DFT results

BaMg2O3 [Immm], Br atom occupying an O lattice site (BrO) (6-fold site), 3.7% Br / DFT (r2SCAN) / lattice constant a 3.611 angstrom / lattice constant b 4.210 angstrom / c-axis lattice parameter 10.81 angstrom / average distance from the impurity site to the 2 nearest atoms 2.428 angstrom / per-atom volume change ΔV/V_0 3.526 %
LaPt2Zn4 [P42/mnm], neutral Ar interstitial, 28-atom cell, from the pure elements / MS-B86bl (remark: doubtful: it includes the strain energy of another functional's geometry) / defect formation energy 5.91 eV
Mg2BiN [R-3m], neutral Bi interstitial, 28-atom cell / DFT (r2SCAN) / electronic DOS in a window of about ±0.4 eV centered on the Fermi energy 0.105 states/eV per atom
η-uranium(VI) oxide(100) surface, 10.4 Å film / HISS (remark: doubtful: it includes the strain energy of another functional's geometry) / surface energy σ 0.64 J m-2
In2Al4N3P3 [P1], Zn substituting for In (site 1 of 2), 1 in 4 / hybrid DFT (HSE06) / substitutional energy -1.18 eV
Ti3VC2N2 [Cm], neutral B interstitial (B_i), 32-atom cell / DFT (r2SCAN) / electronic DOS in a window of about ±0.4 eV centered on the Fermi energy 0.366 states/eV per atom
ordered Mg0.75Cd0.25O [Cmmm], In atom occupying a Cd lattice site (InCd), 1 in 4 / DFT (r2SCAN) / computed largest spacing between adjacent energy levels near the Fermi level 2.790 eV / computed E_gap (HOMO-LUMO) 0.000 eV
ZnGa2Te4 [I-42m] / DFT (r2SCAN) / E_f -0.46 eV per atom